Formula & Symmetry & Functional & E$_{form}$ [eV atom⁻¹] \\
\hline
RuFeCaSrO$_{6}$ & P2$_{1}$ & DFT (r2SCAN) & -2.18 \\
Al$_{24}$MnTi$_{7}$ & Pm$\bar{3}$m & DFT (r2SCAN) & -0.38 \\